{"compound": "trigonal Pd2InSe3", "space_group": "P-3m1", "method": "r2SCAN+rVV10", "net magnetization [μ_B/atom]": 0.0}
{"compound": "cubic UCo", "space_group": "I213", "method": "r2SCAN", "net magnetization [μ_B/atom]": 0.0}